Calculated properties

We ran r2SCAN+rVV10 on C11H15BO3 (P-1, #2) and found that its carbon 2p occupation number per atom is 2.9, its VBM-referenced center of mass of the occupied C 2p partial DOS is -4.45 eV, its hydrogen 1s occupation number per atom is 0.7, its VBM-referenced center of mass of the occupied H 1s partial DOS is -5.33 eV, its boron 2p occupation number per atom is 1.3 and its VBM-referenced center of mass of the occupied B 2p partial DOS is -5.11 eV.

When W2Ti4C3As3 (C2/c, #15) is calculated with r2SCAN, the Drude plasma frequency is 2.64 eV, the Fermi velocity vF (rms) is 3.45 ×10⁵ m/s, the product of resistivity and mean free path is 26.9 ×10⁻¹⁶ Ω m², the ωp,min is 2.40 eV, the largest principal value of ωp is 2.83 eV and the best-axis ρλ is 24.5 ×10⁻¹⁶ Ω m².

We ran r2SCAN on GaFe6Ti (P4/mmm, #123) and found that its Drude plasma frequency is 3.58 eV, its Fermi velocity vF (rms) is 3.80 ×10⁵ m/s, its product of resistivity and mean free path is 16.3 ×10⁻¹⁶ Ω m², its ωp,min is 3.06 eV, its largest principal value of ωp is 3.81 eV and its best-axis ρλ is 14.0 ×10⁻¹⁶ Ω m².

We ran HSE06 on CaRuF5 (P21/c) and found that its size of the largest magnetic moment inside any ruthenium atomic sphere is 0.64 μ_B.

We ran r2SCAN+rVV10 shifted to the HSE06 gap on RbAu2SbSe4 (I222) and found that its calculated absorption onset relative to the band gap is 0.63 eV, its energy at which direct absorption first reaches 10 per micrometre is 2.27 eV, its absorption coefficient at 589 nm from direct transitions is 6.2 per μm and its maximum theoretical PV efficiency for a 0.5-micrometer-thick absorber (direct absorption only) is 17.7 %.

When Sn3La5C (P6_3/mcm, #193) is calculated with r2SCAN, the tin 5p band centre (filled states only, Fermi level at zero) is -1.33 eV, the carbon 2p occupation number per atom is 3.2 and the carbon 2p band centre (filled states only, Fermi level at zero) is -1.42 eV.

We ran HSE06 on C8H13N3O5 (P2_1, #4) and found that its calculated lowest direct bandgap is 6.18 eV and its calculated band gap including spin-orbit coupling is 6.14 eV.

When In2Pd8Ge (Immm, #71) is calculated with r2SCAN, the imaginary dielectric function ε2 (interband only) at 0.5 eV is 93, the imaginary dielectric function ε2 (interband only) at 0.75 eV is 51, the imaginary dielectric function ε2 (interband only) at 1 eV is 31, the imaginary dielectric function ε2 (interband only) at 1.25 eV is 25, the imaginary dielectric function ε2 (interband only) at 1.5 eV is 23 and the imaginary dielectric function ε2 (interband only) at 2 eV is 16.